We ran HSE06-D3(BJ)//r2SCAN+rVV10 on the reaction Si2Cl6 → SiCl3* + SiCl3* (dissociative adsorption; SiCl3 = trichlorosilyl) on bare Ge(100) with asymmetric dimers in a p(2×2) arrangement (periodic surface cell, 1.28 nm²) (remark: not checked against measurements) and found that its reaction energy (from the separated reactants to the product) is -2.79 eV.
We ran binary-encounter-Bethe (BEB) theory on G0W0 levels//ωB97X-D3(BJ) on gaseous Fe(OH) (name: hydroxoiron) (remark: not checked against measurements; a ground state's spin is unsure) and found that its total electron-impact ionization cross section at 8 eV is 0.0632 Å², its total electron-impact ionization cross section at 10 eV is 0.403 Å², its total electron-impact ionization cross section at 12 eV is 0.827 Å², its total electron-impact ionization cross section at 15 eV is 1.65 Å², its total electron-impact ionization cross section at 20 eV is 2.90 Å² and its total electron-impact ionization cross section at 30 eV is 4.49 Å².